DFT results

Calculations on an Ta(100) substrate with a pseudomorphic Re coating (1-monolayer film) with r2SCAN+rVV10 yield a work function (WF) of 4.14 eV, a shortest interfacial bond length to substrate Ta of 2.63 Å, a QTAIM (Bader) charge per atom of the first layer of -0.95 e, a layer-resolved Hirshfeld spin moment per atom of the top layer, absolute value of 0.00 μ_B and a d-band center (εd) of the topmost layer relative to EF of -0.25 eV.
With HSE06 ΔSCF on r2SCAN+rVV10 geometries, we obtain for a C atom (in a molecule with no bond to the surface; bonded to 3 H and C; one of 2 alike) of intact adsorbed Hf(MeCp)2Me(OMe) on OH-terminated amorphous SiO2 (4.1 OH nm⁻²) (coverage = 0.69/nm2) (remark: not checked against measurements; one small patch, and a learned potential made the glass; the surface is metastable, as it has a lower form) a core-level C 1s binding-energy shift (relative to C bonded to 3 H and C in gaseous Hf(MeCp)2Me(OMe)) of -0.12 eV.
Calculations on CH3NH(a) → CH2NH(a) + H(a) on the Mo(110) facet with optB88-vdW//rev-vdW-DF2 (remark: not checked against measurements) yield a ΔE of reaction with adsorbates at infinite separation of -0.50 eV.
Calculations on the aqueous [Co(HSO4)(H2O)5]⁺ ion (octahedral, quartet, ligand bound by 1 sulfuryl O, protonated at sulfuryl O; ligand, in any protonation state: sulfate) with ωB97M-V/SMD//B3LYP-D4 with 12 explicit outer waters yield a Σq_IAO(outer H2O) of 0.49 e.
With RPBE at r2SCAN's lattice, we obtain for a vacancy of O next to interstitial H in Si2N2O (space group Cmc21) (charge +1, Cs symmetry) (remark: the H fills the vacancy) an average distance between the defect H atom and 2 neighboring Si atoms of 1.690 Å.
With r2SCAN-D4//ωB97X-D3(BJ), we obtain for the electron-induced ion-pair dissociation of gaseous Co(CO)(NO)(PF3) into CO⁺ and Co(NO)(PF3)⁻ (remark: not checked against measurements) a thermochemical threshold Eth(0 K) of 14.29 eV.
Calculations on an O atom (bonded to 2 Ga and 1 Zn at 1.86 to 1.96 Å) in low-density amorphous InGaZnO4 (5.53 g/cm³) (no defects, quench #6) with r²SCAN (remark: such values missed their lab check; a learned potential made the glass) yield an oxygen-17 quadrupolar coupling C_Q of 6.18 MHz and a quadrupolar asymmetry parameter ηQ of 0.61.
Calculations on the gas-phase dissociation Nb(NtBu)H3 → Nb(NtBu)H2 + H with r2SCAN-D4//ωB97X-D3(BJ) (remark: not checked against measurements) yield a bond dissociation energy (BDE) at 0 K of 2.98 eV.